First-principles data

[LAK] trigonal Ge₃Si₃C₂ (space group P3m1, No. 156), Sb_Ge (next to 1 Ge and 3 Si), on 1 of 12 sublattice sites (remark: doubtful: it includes the strain energy of another functional's geometry): substitution energy E_sub = 1.65 eV
[PBE] monoclinic Ti₂Zr₂HfN₅ (space group Cm, No. 8), B_N (next to 1 Hf, 1 Ti and 4 Zr), on 1 of 15 sublattice sites (remark: doubtful: it includes the strain energy of another functional's geometry): substitution energy E_sub = 2.56 eV
[AM05] rhombohedral ZrHfC₂ (space group R3̄m, No. 166), N_C, on 1 of 14 sublattice sites (remark: doubtful: it includes the strain energy of another functional's geometry): substitution energy E_sub = -2.56 eV
[MACE-MPA-0 (machine-learned potential)] rhombohedral Al₄GaPAs₄ (space group R3m, No. 160), Ge_As (site 2 of 4), on 1 of 16 sublattice sites: substitution energy E_sub = 1.17 eV